DFT results

monoclinic hafnium oxide, oxygen–tin complex (Oᵢ–Sn(Hf)), charge +1, spin 1/2, about C1 symmetry, nucleus: O with 3 Hf at 2.07 to 2.13 Å and 1 O at 2.18 Å, 2.18 Å from the atom with the most spin
functional: hybrid DFT (HSE06)
principal ¹⁷O hyperfine value (smallest in size): -0.02 MHz
principal ¹⁷O hyperfine value (middle in size): 0.36 MHz
principal ¹⁷O hyperfine value (largest in size): -106 MHz
core-polarization part of the isotropic ¹⁷O hyperfine coupling: 30.3 MHz

α-cristobalite SiO2(101) with 4.9 single silanols per nm², band of the Si-O stretch of OH bonded to Si (mixed with the motion of the slab's own bonds; the higher in wavenumber of 2 such; one mode per cell) at the reacting site after the step O-HfCl3* + iPrOH → O-HfCl2(OiPr)* + HCl (earlier: HfCl4 binds at O-H and loses Cl as HCl), 1.6 nm² cell
functional: r2SCAN+rVV10
remark: such values missed their lab check in r2SCAN+rVV10; the product may have lower forms
harmonic wavenumber: 980 cm-1
harmonic wavenumber with D in place of H: 957 cm-1